Computed values

When MoTa₂HfO₆ in R3 is calculated with r2SCAN, the lowest optical-branch frequency at the BZ center (negative for an imaginary mode) is -109.9 cm⁻¹. We ran r2SCAN on ordered Rb₀.₅Na₀.₅CdP in P4mm and found that its lowest optical-branch frequency at the BZ center (negative for an imaginary mode) is 69.22 cm⁻¹. When ZnPd₂Ti in P4/mmm is calculated with PBEsol, the lowest optical-branch frequency at the BZ center (negative for an imaginary mode) is 119.5 cm⁻¹. When PdCu₂Cr in P4/mmm is calculated with HSE06, the lowest optical-branch frequency at the BZ center (negative for an imaginary mode) is 143.1 cm⁻¹. When Sc2TeSe in R-3m is calculated with PET-OMat-S (machine-learned potential), the lowest optical-branch frequency at the BZ center (negative for an imaginary mode) is 113.3 cm⁻¹. We ran PET-OMAD-S (machine-learned potential) on Nb5Ta in C2/m and found that its lowest optical-branch frequency at the BZ center (negative for an imaginary mode) is 96.13 cm⁻¹. When ordered In₀.₈Al₀.₂As in I4̄m2 is calculated with PET-OMAD-S (machine-learned potential), the lowest optical-branch frequency at the BZ center (negative for an imaginary mode) is 42.55 cm⁻¹. We ran r2SCAN on Cs3TaS2Po2 in Fmm2 and found that its lowest optical-branch frequency at the BZ center (negative for an imaginary mode) is 28.39 cm⁻¹.